Computed values

MACE-MPA-0 (machine-learned potential) predicts that Sr at the Y position in perovskite YGaO3 (Pnma) (1 in 8) has a ΔE_sub of 3.20 eV. MS1 gives Bi at the Hg position in SrHgO2 (R-3m) (1 in 7) (remark: doubtful: it includes the strain energy of another functional's geometry) a ΔE_sub of 0.61 eV. GGA-PBEsol gives Au at the Ti position in Ti2ZnN (P63/mmc) (1 in 16) a ΔE_sub of 2.69 eV. r²SCAN gives S substituting for O (site 2 of 2) in LuGe2TaO8 (I-4) (1 in 16) a ΔE_sub of 4.52 eV. PET-OMat-S (machine-learned potential) predicts that Zn at the Ni position (next to 4 Co and 8 Ni) in CoNi6Cu (P4/mmm) (1 in 24) has a ΔE_sub of -0.23 eV. LDA gives Sr substituting for Ba in BaNb4O6 (P4/mmm) (1 in 4) (remark: doubtful: it includes the strain energy of another functional's geometry) a ΔE_sub of 0.34 eV. HSE06 predicts that Sb at the In position in Pd3In (Pm-3m) (1 in 8) has a ΔE_sub of -0.17 eV. r²SCAN predicts that Sr substituting for La in monoclinic LaTaO4 (P21/c) (1 in 4) has a ΔE_sub of 4.18 eV. GGA-PBEsol predicts that Na at the Ba position in Ba4SrAu2O8 (I4/mmm) (1 in 12) has a ΔE_sub of 3.36 eV. rVV10 predicts that Al at the Zn position (12-fold site) in Zr3Zn3N (Fd-3m) (1 in 12) (remark: doubtful: it includes the strain energy of another functional's geometry) has a ΔE_sub of -0.43 eV. HSE06 gives As at the Si position in Zn2SiO4-II (1 in 6) (remark: doubtful: it includes the strain energy of another functional's geometry) a ΔE_sub of 6.82 eV. rev-vdW-DF2 predicts that Sn substituting for Ga in Ta2MoGa (P4/mmm) (1 in 8) (remark: doubtful: it includes the strain energy of another functional's geometry) has a ΔE_sub of 1.37 eV. PET-MAD-S 1.6 (machine-learned potential) predicts that Cd at the In position in Zr6PdIn (Pm-3) (1 in 4) has a ΔE_sub of 0.71 eV. r²SCAN predicts that Sn at the Pb position in LaPdPb (P31m) (1 in 9) has a ΔE_sub of -0.37 eV. r²SCAN+SOC predicts that P at the C position in Zr2TiC (P-6m2) (1 in 8) (remark: doubtful: it includes the strain energy of another functional's geometry) has a ΔE_sub of 0.20 eV. r²SCAN+D3(BJ) gives Sc at the Ti position (next to 3 S and 3 Se) in Ti2Pt3S5Se5 (P1) (1 in 4) a ΔE_sub of -0.65 eV.